Simulation summary

Formula  Case  Method  Remark  ²H QCC (C_Q) [MHz]  η (EFG)
reduced-density amorphous InGaZnO4 (ρ = 5.53 g cm⁻³)  H atom (of a hydroxyl; nearest O at 0.982 and 1.74 Å; its O has Ga at 2.09 Å (which has 5 O), In at 2.32 Å (5 O), In at 2.49 Å (6 O)) at interstitial H (charge -1; as a hydroxyl; nearest metals Ga at 2.6 Å, Ga at 2.7 Å, Zn at 2.8 Å, In at 2.9 Å and In at 3.0 Å)  HSE06 on r2SCAN geometries  such values missed their lab check, which had only other elements; a learned potential made the glass; metals trap two of the electrons, and in HSE06 such forms are almost never as stable as charge +1; includes a lasting rearrangement of the glass  0.239  0.02